| formula | system | method | remark | mean energy of the Pb p level in the conduction band relative to the VBM [eV] | bottom of the Pb p level in the conduction band (above the valence band edge) [eV] | highest energy of the Pb p-derived level in the conduction band, above the VBM [eV] | Pb p level filling (conduction band) [%] | share on Pb of the Pb p level in the conduction band [%] |
|---|---|---|---|---|---|---|---|---|
| P63mc ZnO containing 2.6×10²¹ cm⁻³ of Pb_Zn substitutional defects (6.25% of Zn sites) | periodically doped with neutral impurities, r2SCAN cell parameters from before doping, excluding SOC | HSE06 on r2SCAN geometries | not checked against measurements | 5.80 | 5.71 | 5.84 | 0.0 | 37 |